DFT results

When Ac4 O7 Pd1 (C2/m, #12) is calculated with r²SCAN, the splitting of the top two valence bands is 0.08 eV.
We ran r²SCAN+rVV10 on Ca1 Cl6 Nd1 Rb1 (P-31c, #163) and found that its splitting of the top two valence bands is 0.00 eV.
We ran r²SCAN on β-beryllium monoxide and found that its splitting of the top two valence bands is 0.03 eV.
We ran r²SCAN on As1 Mg1 Na1 (P4/nmm, #129) and found that its splitting of the top two valence bands is 0.00 eV.
When K7O2BrCl2 (I4/mmm) is calculated with r²SCAN+rVV10, the splitting of the top two valence bands is 0.00 eV.
When Cu1 Mg14 O16 Y1 (P4/mmm, #123) is calculated with r²SCAN, the splitting of the top two valence bands is 0.59 eV.
When Th2N3H (P3m1) is calculated with r²SCAN, the splitting of the top two valence bands is 0.60 eV.
When silicon oxide phosphate (Si5O(PO4)6) (R-3, #148) is calculated with r²SCAN, the splitting of the top two valence bands is 0.00 eV.
We ran r²SCAN+rVV10 on C12H15N3S (P-1, #2) and found that its splitting of the top two valence bands is 0.10 eV.
We ran r²SCAN+rVV10 on Ag1 Br4 Ga1 Hg1 (I-4, #82) and found that its splitting of the top two valence bands is 1.09 eV.
We ran r²SCAN on K3Tl2InO6 (C2/m) and found that its splitting of the top two valence bands is 0.00 eV.
We ran r²SCAN+rVV10 on C14H10ClNO3S (P-1, #2) and found that its splitting of the top two valence bands is 0.31 eV.
We ran r²SCAN on potassium hexafluoropalladate(IV) (K2PdF6) (P-3m1, #164) and found that its splitting of the top two valence bands is 0.03 eV.
When Mg1 Na1 P1 (P4/nmm, #129) is calculated with r²SCAN, the splitting of the top two valence bands is 0.00 eV.
When C12H10Cl2HgN4O2 (P2/c, #13) is calculated with r²SCAN+rVV10, the splitting of the top two valence bands is 0.00 eV.
When C13H17N3O4 (P-1, #2) is calculated with r²SCAN+rVV10, the splitting of the top two valence bands is 0.00 eV.
When Ag1 Cs2 K1 O2 (Pnnm, #58) is calculated with r²SCAN+rVV10, the splitting of the top two valence bands is 0.00 eV.
We ran r²SCAN+rVV10 on C12H30IKN6O6 (R-3) and found that its splitting of the top two valence bands is 0.00 eV.
We ran r²SCAN on wollastonite (monocalcium silicate) (P-1, #2) and found that its splitting of the top two valence bands is 0.06 eV.
When C12H8N6O2S2 (P-1) is calculated with r²SCAN+rVV10, the splitting of the top two valence bands is 0.10 eV.
We ran r²SCAN+rVV10 on Fr3As2Br9 (P-3m1) and found that its splitting of the top two valence bands is 0.49 eV.
When C16H18N2O9 (P1, #1) is calculated with r²SCAN+rVV10, the splitting of the top two valence bands is 0.40 eV.
When C10H10Li2O8S2 (P21/c, #14) is calculated with r²SCAN+rVV10, the splitting of the top two valence bands is 0.11 eV.
When Co2 In1 Sb1 Ta2 (I-42d, #122) is calculated with r²SCAN, the splitting of the top two valence bands is 0.00 eV.
When Ba2MoO3F4 (Cc) is calculated with r²SCAN, the splitting of the top two valence bands is 0.01 eV.
We ran r²SCAN+rVV10 on Al1 Sr2 Te5 Y1 (Cmc21, #36) and found that its splitting of the top two valence bands is 0.01 eV.
When As1 Nb1 O6 Sr1 (P312, #149) is calculated with r²SCAN, the splitting of the top two valence bands is 0.00 eV.
We ran r²SCAN on B2 Mg1 O16 S4 (C2/c, #15) and found that its splitting of the top two valence bands is 0.00 eV.
When half-Heusler VCoSn (F-43m, #216) is calculated with r²SCAN, the splitting of the top two valence bands is 0.00 eV.
We ran r²SCAN on layered lithium niobite and found that its splitting of the top two valence bands is 0.18 eV.
When Ce1 Ge1 S4 Tl2 (P2/m, #10) is calculated with r²SCAN+rVV10, the splitting of the top two valence bands is 0.81 eV.
We ran r²SCAN+rVV10 on Ca2 Sn1 Sr1 Te4 (P2/m, #10) and found that its splitting of the top two valence bands is 0.54 eV.